Calculated properties

Compound & System & Method & Remark & Effective coordination number of P & Largest displacement of P from its ideal site [Å] & Mean bond length of La [Å] & Shortest bond of La [Å] & Effective coordination number of La & Largest displacement of La from its ideal site [Å] \\
\hline
rutile-structured TiO2 with Ti-site co-substitution of 1 La and 1 P per 16-f.u. supercell & stress-free P1 structure, lowest-energy arrangement identified & r²SCAN+rVV10 & not checked against measurements; the rutile cell is partly reconstructed; the rutile cell can't hold a distortion that may lower it & 4 & 0.82 & 2.342 & 2.290 & 6 & 0.39 \\